Calculations on a Ga atom (bonded to 4 O; 2.92 Å from the defect) at an O vacancy holding one H (charge +1; as H on metal; the missing O was bonded to 1 In, 2 Ga and 1 Zn; nearest metals Ga at 1.8 Å, Zn at 1.9 Å, In at 2.6 Å, Ga at 2.9 Å and Ga at 3.3 Å) in amorphous mixed oxide of indium, gallium and zinc in the atomic proportions 1:3:6 with HSE06 on r2SCAN geometries (remark: such values missed their lab check; a learned potential made the glass; includes a lasting rearrangement of the glass) yield a ⁷¹Ga quadrupolar coupling constant C_Q of 20.9 MHz.